Q: What does hybrid DFT (HSE06) give for Na on Zn's site in zinc-blende ZnS (space group F-43m) (with the pure elements as reservoirs) (remark: not checked against measurements)?
A: The formation energy (E$_F$ = E$_g$/2) is 0.70 eV, the energetically most favorable charge state, Fermi level halfway between VBM and CBM is -1 e, the formation energy at the VBM for charge state 0 is 2.03 eV and the formation energy at the VBM for charge state -1 is 2.39 eV.